Simulation summary

Formula & Space group & Case & Method & Softest optical mode frequency at q = 0 (negative if unstable) [cm⁻¹] \\
\hline
GaInPAs & #156 & -2.4% biaxial strain in the (0001) plane & PET-OMAD-S (machine-learned potential) & 46.89 \\